r2SCAN+rVV10 run on La4P3Te (P63/mmc) finished: electronic DOS at the Fermi energy = 0.24 per eV per atom